Calculated properties

We ran PET-OMAD-S (machine-learned potential) on CuAgZnTiS₄ in No. 82 and found that its C44 is 26.21 GPa, its ν (Hill average) is 0.381, its polycrystalline longitudinal elastic wave velocity v_l is 4.885 km s⁻¹, its transverse sound velocity v_t of the polycrystalline aggregate is 2.141 km s⁻¹ and its Debye temperature Θ_D from the average sound velocity is 266.9 K.